- Pb4Sb2S5Te2 (R-3m), -0.8% [1-100] uniaxial strain: vdW-DF-cx energy relative to the unstrained cell 0.348 meV/atom, uniaxial stress, positive in tension -0.508 GPa
- AlW3 (Immm), +3.6% [001] uniaxial strain: PET-OMAD-S (machine-learned potential) energy relative to the unstrained cell 13.63 meV/atom, uniaxial stress, positive in tension 8.027 GPa
- WCrB2 (Amm2), (100)-plane biaxial strain: -1.2%: PET-OMat-S (machine-learned potential) energy relative to the unstrained cell 4.777 meV/atom, mean in-plane stress, positive in tension -6.709 GPa
- Na2GeO3 (Cmc2_1), +3% biaxial strain parallel to (001), zero out-of-plane strain: PET-OMat-S (machine-learned potential) energy relative to the unstrained cell 10.30 meV/atom, mean in-plane stress, positive in tension 3.482 GPa
- Fe3Mn2 (Fmmm), (001)-plane biaxial strain: -3.6%: MACE-MPA-0 (machine-learned potential) energy relative to the unstrained cell 27.90 meV/atom, mean in-plane stress, positive in tension -12.85 GPa
- Fe2BiTiO6 (R3), (0001)-plane biaxial strain: +1%: CHGNet 0.3.0 (machine-learned potential) energy relative to the unstrained cell 1.512 meV/atom, mean in-plane stress, positive in tension 2.006 GPa
- Zn2MgO3 (Cmc2_1), +0.8% [010] uniaxial strain: PET-OMat-S (machine-learned potential) energy relative to the unstrained cell 0.319 meV/atom, uniaxial stress, positive in tension 1.020 GPa
- YLa3O6 (P3m1), (0001)-plane biaxial strain: +0.5%: PBE energy relative to the unstrained cell 0.495 meV/atom, mean in-plane stress, positive in tension 1.081 GPa
- alpha-Ga2O3 (R-3c), (0001)-plane biaxial strain: -3%: PET-MAD-S 1.6 (machine-learned potential) energy relative to the unstrained cell 27.65 meV/atom, mean in-plane stress, positive in tension -15.73 GPa
- wurtzite AlN (P6_3mc), +0.5% [1-100] uniaxial strain: PBEsol energy relative to the unstrained cell 0.241 meV/atom, uniaxial stress, positive in tension 1.583 GPa
- ordered Cd0.2Zn0.8S0.8Se0.2 (R3m), -1.2% [11-20] uniaxial strain: PBEsol energy relative to the unstrained cell 0.829 meV/atom, uniaxial stress, positive in tension -0.955 GPa
- ordered Ba0.5Sr0.5HfO3 (P4/mmm), +1.6% strain along the [100] axis, no transverse cell relaxation: CHGNet 0.3.0+D3(BJ) (machine-learned potential) energy relative to the unstrained cell 3.448 meV/atom, uniaxial stress, positive in tension 4.755 GPa